DFT results

BiCa$_2$MnO$_6$ in P2$_1$/m was studied in r²SCAN+U, where its electron occupation of the 2p subshell per oxygen atom equals 5.1 and its barycentre of the filled part of the O 2p band referenced to the valence band edge E$_v$ equals -2.80 eV.
CoRh14Pt in Amm2 was studied in r²SCAN, where its magnitude of the Co spin magnetic moment with spin-orbit coupling equals 2.26 Bohr magnetons.